When Se substituting for As (SeAs) (site 3 of 5) in rhombohedral In4GaAs5 [R3m] (on 1 of 20 sublattice sites) is calculated with PBEsol, the cell parameter a is 4.271 Å, the cell parameter along the c axis is 52.07 Å, the average distance from the dopant site to its 4 nearest neighbors is 2.692 Å and the volumetric strain based on volume per atom is 0.948 %.

When trigonal InAlN2 [P3m1] is calculated with HSE06@PBE, the calculated band gap is 2.1 eV. Experiment gives Al0.5In0.5N (alloy, wurtzite, P63mc) an optical gap of 2.56 eV (film, sputtered on sapphire, degenerate n-type 10^20-10^21 cm-3, Burstein-Moss shifted).

When the monoclinic TaVO5(010) surface [P2_1/m] (d_slab = 9.3 Å) is calculated with HSE06, the calculated band gap is 2.6 eV.

When a free-standing 2D crystal of monoclinic TaMo2S5Se [Cm] (2L) is calculated with PBE+D3(BJ), the mean density of states in a window of roughly ±0.2 eV centred on EF is 0.370 states/eV per atom.

We ran PW91 on tetragonal RuPdZnPb [P4mm] (remark: doubtful: it includes the strain energy of another functional's geometry) and found that its E_f is 0.1 eV per atom.

We ran PET-OMat-S+D3(BJ) (machine-learned potential) on Zr substituting for La (ZrLa) in hexagonal lanthanum sesquioxide (on 1 of 12 sublattice sites) and found that its substitutional energy is 1.2 eV.

We ran PBEsol on monoclinic Pt3Au2Cu [C2/m] and found that its E_f is 0.0 eV per atom.

When Zn substituting for Ga (ZnGa) in spinel cadmium gallium oxide (on 1 of 8 sublattice sites) is calculated with PET-OMat-S (machine-learned potential), the substitutional energy is 2.5 eV.